Computed values

Si [Fd-3m], interstitial Li at the Lomer edge dislocation, Burgers vector 1/2⟨110⟩, line along ⟨110⟩, glide plane (001), core structure: 5/7 ring, one defect per 15.4 Å of line by HSE06 on r2SCAN geometries (remark: the same calculation in r2SCAN missed its lab check; the crystal between the cell's cores is strongly sheared) -> binding energy to the dislocation (positive = attractive) at a Fermi level 0.23 eV above the VBM 0.37 eV, binding energy to the dislocation (positive = attractive) at a Fermi level 0.93 eV above the VBM 0.37 eV
GaAs (gallium arsenide) [F-43m], vacant As site at the As-core Lomer edge dislocation, Burgers vector 1/2⟨110⟩, line along ⟨110⟩, glide plane (001), core structure: 5/7 ring, one defect per 16.0 Å of line by r2SCAN (remark: this method missed its lab check in Si; includes the potential of a charged line, which depends on the cell; the crystal between the cell's cores is strongly sheared) -> binding energy to the dislocation (positive = attractive) at a Fermi level 0.24 eV above the VBM 1.35 eV, binding energy to the dislocation (positive = attractive) at a Fermi level 0.37 eV above the VBM 1.52 eV
SiC [F-43m], Ta on Si's site at the C core of the Lomer edge dislocation, Burgers vector 1/2⟨110⟩, line along ⟨110⟩, glide plane (001), core structure: 5/7 ring, one defect per 12.3 Å of line by HSE06 on r2SCAN geometries (remark: the same calculation in r2SCAN missed its lab check in Si; the crystal between the cell's cores is strongly sheared) -> segregation energy to the dislocation for charge state +1, sign chosen so that positive means attraction 1.36 eV